First-principles data

HoGaBr6 [C2/c] was studied in r2SCAN+rVV10, where its density equals 4.16 g/cm³ and its energy above competing phases equals 24 meV/atom. Within r2SCAN, cubic TcKO3 [Pm-3m] is found to have a strongest hopping in the frontier d bands of 0.405 eV, a spread of the frontier d orbitals' levels of 0.00 eV, a width W of the frontier d bands of 3.88 eV and a dimensions in which the strong hoppings join the ions of 3. tetragonal BiYO [P4/nmm] was studied in r2SCAN+rVV10, where its formation energy equals -2.45 eV/atom. The (201) surface of SnPO3Cl3 [C2/m] was studied in r2SCAN, where its surface energy equals 0.10 J/m2. hexagonal MoSc2O5 [P63/mmc] was studied in r2SCAN (remark: the magnetic order is undecided), where its net magnetic moment equals 0.12 μB/atom. CoTa2O7 [P-1] was studied in r2SCAN+U+rVV10, where its net magnetic moment equals 0.00 μB/atom. triclinic CuGe12Si16P3 [P1] was studied in r2SCAN, where its formation energy equals 0.02 eV/atom. Within r2SCAN, rhombohedral NbAlMg2O6 [R3] is found to have a formation energy of -3.02 eV/atom. rhombohedral ZnOs3Ta2Zr2 [R-3m] was studied in r2SCAN, where its shear modulus equals 72.9 GPa and its Young's modulus equals 194 GPa. cubic ordered Hf0.5Ti0.5Fe2 [F-43m] was studied in r2SCAN, where its theoretical band gap equals 0.00 eV. Within r2SCAN, orthorhombic GaFe2Mn4Ge [Amm2] is found to have a density of 7.57 g/cm³, an energy above competing phases of 45 meV/atom, a cohesive energy of 3.73 eV/atom and a states at Fermi level of 0.63 per eV per atom. Within r2SCAN, monoclinic TaCoZn3N4 [P21/c] is found to have a density of 7.09 g/cm³, an energy above competing phases of 140 meV/atom and a cohesive energy of 4.36 eV/atom.